Computed values

At the r²SCAN+U level, trigonal RbMgUBr6 (P-31c) shows a me* of 6.30 m_e.
At the DFT (r2SCAN) level, cubic Sr3Pd4In4 (I-43m) (remark: metallic, and in good metals electrons carry most of the heat) shows a B/G of 3.04, a compressional wave velocity of 3.76 km s⁻¹, a transverse wave speed cT of 1.80 km s⁻¹, a Debye sound velocity vD of 2.02 km s⁻¹, a Debye temperature (ΘD) of 204 K and a κph,min of 0.47 W/m·K.
At the DFT (r2SCAN) level, Sc12MgAl3 (P4/mmm) shows an intraband plasma frequency of 2.51 eV, a r.m.s. Fermi speed of 2.60 ×10⁵ m/s, a ρλ of 22.4 ×10⁻¹⁶ Ω m², a plasma frequency along the direction where it is lowest of 2.08 eV, a maximum plasma frequency of 2.70 eV and a ρλ along the most favorable axis of 19.1 ×10⁻¹⁶ Ω m².
According to DFT (r2SCAN), orthorhombic Ti2NbN3 (Immm) has a reflectance at 450 nm of 61 %, a reflectance at 550 nm of 82 %, a reflectance at 633 nm of 87 % and a reflectance at 650 nm of 88 %.
At the r²SCAN+rVV10 shifted to the HSE06 gap level, monoclinic Rb2Re3Se6 (C2/c) shows a calculated E_onset − Eg of 0.28 eV, an absorption threshold for vertical transitions at α = 10 μm⁻¹ of 2.65 eV, a direct contribution to the absorption coefficient at 589 nm of 0.89 per μm and a theoretical maximum power conversion efficiency of a 0.5 μm thick solar cell from direct absorption of 19.5 %.
At the DFT (r2SCAN) level, monoclinic Nb2W3Mo6 (C2/m) shows a formation energy from the elements of -0.04 eV atom⁻¹.
According to r²SCAN+rVV10 shifted to the HSE06 gap, Na3BaEu2BiSb2 (Amm2) has a calculated E_onset − Eg of 0.00 eV, an absorption threshold for vertical transitions at α = 10 μm⁻¹ of 1.96 eV, a direct contribution to the absorption coefficient at 589 nm of 11 per μm and a theoretical maximum power conversion efficiency of a 0.5 μm thick solar cell from direct absorption of 32.6 %.
At the DFT (r2SCAN) level, tetragonal AgAu4Zn5 (P4/mmm) shows a silver 4d occupation number per atom of 9.9, a silver 4d band centre (filled states only, Fermi level at zero) of -5.43 eV, a gold 5d occupation number per atom of 9.8, a gold 5d band centre (filled states only, Fermi level at zero) of -5.15 eV, a zinc 3d occupation number per atom of 10 and a zinc 3d band centre (filled states only, Fermi level at zero) of -7.91 eV.
At the DFT (r2SCAN) level, Ni2RhPt (P4/mmm) shows a formation energy from the elements of -0.05 eV atom⁻¹.
According to DFT (r2SCAN), BaZnGaGe2 (I-4m2) has an unscreened Drude plasma energy of 4.23 eV, a minimum unscreened ħω_p over polarizations of 2.02 eV, an energy of the lowest plasmon mode of 12.43 eV, an opaque-surface solar absorptance α_sol of 41 %, a luminous transmittance T_lum for a 10 nm thin film of 15 % and a bandwidth of hyperbolic dispersion of 0.13 eV.
At the r²SCAN+rVV10 level, monoclinic Pb3Se2Br2 (C2/m) shows a nearest-neighbour bond length d(Pb–Se) of 2.90 Å and a nearest-neighbour bond length d(Pb–Br) of 3.03 Å.
According to r²SCAN+rVV10, rhombohedral ordered Mg0.25Hg0.75Br2 (R-3m) has an E_hull of 24 meV atom⁻¹, a cohesive energy of the solid of 2.14 eV atom⁻¹, a D_calc of 6.07 g/cm³ and a heat of formation with spin-orbit effects included of -0.803 eV atom⁻¹.